Simulation summary

compound, space group, case, theory, result
Cd2 Hg1 S1 Te2, "Cm, No. 8", -, PET-OMAD-S (machine-learned potential), frequency of the lowest Γ-point optical mode (negative values denote imaginary frequencies) 22.74 cm⁻¹; lattice thermal conductivity (κxx + κyy + κzz)/3 at 300 K 1.174 W/(m K); direction-averaged lattice contribution to the thermal conductivity at 300 K with every element isotopically pure 1.179 W/(m K)
Co1 Mo1 Nb2, "P4/mmm, No. 123", +1.2% axial strain in the [001] direction, DFT-PBEsol, frequency of the lowest Γ-point optical mode (negative values denote imaginary frequencies) 113.3 cm⁻¹
Al3 In1 N3 Sb1, "Pm, No. 6", same cell size and shape as InAl₃N₃As, SevenNet-0 (machine-learned potential), frequency of the lowest Γ-point optical mode (negative values denote imaginary frequencies) 33.13 cm⁻¹
As2 W1, "P6̄m2, No. 187", -, BEEF-vdW, frequency of the lowest Γ-point optical mode (negative values denote imaginary frequencies) 174.0 cm⁻¹
Cd1 Cu2 S2 Si1 Te2, "C2, No. 5", "+2% strain along the [001] axis, no transverse cell relaxation", DFT-PBEsol, frequency of the lowest Γ-point optical mode (negative values denote imaginary frequencies) 50.82 cm⁻¹
P1 Rh1 Se1, "P2₁3, No. 198", at 10 GPa, HSE12s, frequency of the lowest Γ-point optical mode (negative values denote imaginary frequencies) 156.8 cm⁻¹
Ag3 Ba2 Li1 Y2, "I4mm, No. 107", -0.5% axial strain in the [001] direction, MACE-MPA-0 (machine-learned potential), frequency of the lowest Γ-point optical mode (negative values denote imaginary frequencies) 39.69 cm⁻¹
SrPb2Se3, P-3m1, -, DFT-PBEsol, frequency of the lowest Γ-point optical mode (negative values denote imaginary frequencies) 45.30 cm⁻¹